With r2SCAN on HSE06 geometries, we obtain for a substitutional Pd impurity at the Zr site in monoclinic ZrO2 (#14) (charge -3, spin 1/2, about C1 symmetry, nucleus: O with 2 Zr at 1.95 to 2.06 Å and 1 Pd at 2.09 Å, 2.09 Å from the atom with the most spin) (remark: in a test radical the isotropic part was over 25% off the all-electron value) a ¹⁷O hyperfine coupling (Axx + Ayy + Azz)/3 of -47.3 MHz and an A_dip(¹⁷O) (A∥ = A_iso + 2A_dip) of -6.80 MHz. Calculations on a substitutional vanadium impurity at the Hf site in monoclinic HfO2 (charge 0, spin 1/2, about C1 symmetry, nucleus: O with 1 V at 1.84 Å and 2 Hf at 2.14 to 2.18 Å, 1.84 Å from the atom with the most spin) with DFT-HSE06 yield a ¹⁷O hyperfine coupling (Axx + Ayy + Azz)/3 of 7.49 MHz, an A_dip(¹⁷O) (A∥ = A_iso + 2A_dip) of -6.22 MHz, a nuclear quadrupole coupling constant of ¹⁷O of -2.65 MHz, an EFG asymmetry (Vxx − Vyy)/Vzz of 0.86, a N↑ − N↓ in the atom's Voronoi cell of -0.013 electrons and a net s-electron spin within the atom's projector augmented-wave sphere of -0.001 electrons. Calculations on a Ga–C defect pair (Ga(Al)–C(O)) in α-Al2O3 (#167) (charge +1, spin 1/2, about C1 symmetry, nucleus: O with 1 C at 1.52 Å and 3 Al at 1.86 to 2.08 Å, 1.52 Å from the atom with the most spin) with PBEsol on HSE06 geometries (remark: this charge is never the stable one) yield a ¹⁷O hyperfine coupling (Axx + Ayy + Azz)/3 of -1.57 MHz, an A_dip(¹⁷O) (A∥ = A_iso + 2A_dip) of -7.95 MHz, a nuclear quadrupole coupling constant of ¹⁷O of -8.33 MHz and a N↑ − N↓ in the atom's Voronoi cell of 0.040 electrons.